Calculated properties

formula & space group & system & theory & mean atomic volume [Å³/atom] \\
\hline
ordered Sc₀.₈In₀.₂N & R-3m & +1.6% equibiaxial strain in (0001) & BLYP & 12.6 \\
titanium orthosilicate & F-43m & - & MACE-MPA-0 (machine-learned potential) & 20.9 \\
Ag1 Al3 Fe1 Ni3 & P4mm & - & PET-OMat-S (machine-learned potential) & 12.5 \\
ordered GaSe₀.₂₅S₀.₇₅ & P3m1 & - & PBE+D3(BJ) & 22.2 \\
ordered Ge₀.₇₅Sn₀.₂₅ & P2₁/m & - & PET-OMAD-S (machine-learned potential) & 25.6 \\
B1 In2 Sb3 & Imm2 & under uniaxial strain of -1.2% in the [001] direction & r2SCAN & 28.6 \\
Al1 As1 Co2 Y2 & P4mm & - & PBE & 18.5 \\
Ba4 In1 Nb1 O8 & C2/m & at a pressure of 12 GPa & r2SCAN & 15.2 \\